Simulation summary

## NaCrO₃ [Pnma, no. 62]
r2SCAN+U results
density: 4.13 g cm⁻³